Calculated properties

Formula  Case  Functional  R(H-N) in the transition-state geometry, new bond [Å]  R(Mo-O) in the transition-state geometry, new bond [Å]  d(O–H) at the TS (bond cleaved) [Å]  d(Mo–N) at the TS (bond cleaved) [Å]  Lower bound on ν‡ (imaginary mode, absolute value) [1/cm]
hydroxyl-terminated α-Al2O3(0001), 15.3 bridging OH per nm²  reaction O-H* + Mo(NtBu)2(NMe2)2 → O-Mo(NtBu)2(NMe2)* + HNMe2 (first ligand exchange), 1.37 nm² slab cell  r2SCAN+rVV10  1.28  2.21  1.20  2.19  599